Calculated properties

According to r²SCAN, with the LDA for the positron, unrelaxed, Ir3Zn5 in Cmmm (vacancy: Ir1) (remark: may be much too long) has a positron lifetime with Ir1 missing of 218 ps.